CuAl(11-2)/Mo3Ge(110) stack / r2SCAN+rVV10 / ideal work of separation: 4.63 J m-2 / shortest nearest-neighbor distance across the interface: 2.56 Å / Φ(CuAl) − Φ(Mo3Ge): 0.430 eV
CaF2(110)/Bi2Te2Se(0001) stack, fit 2 / r2SCAN+rVV10 / ideal work of separation: 0.261 J m-2 / shortest nearest-neighbor distance across the interface: 3.27 Å / dipole-induced potential shift at the interface: 0.118 eV
AlInP2(001) [zincblende (100)]/Sr2Sn(001) stack / r2SCAN+rVV10 / ideal work of separation: 1.30 J m-2 / shortest nearest-neighbor distance across the interface: 2.75 Å / dipole-induced potential shift at the interface: 1.92 eV
Pb(100)/BAs(110) stack / r2SCAN+rVV10 (remark: this method failed a lab check: work of separation) / ideal work of separation: 0.960 J m-2